Computed values

At the RPBE level, Mo at the coincidence interface of Ru(0001) with Ta-terminated WC-type TaN(0001) (one solute atom per 1.01 nm², matched at 16:13 surface cells, rotated by 13.9°, TaN strained by 2.2% and 2.2%) (remark: the same calculation in r2SCAN missed its lab check; an idealized interface, with no sites tried inside the TaN; the conductor would break within itself first) shows a Rice-Wang change in the work of separation per solute atom (negative if embrittling) (solute on the Ru fracture surface) of -0.28 eV.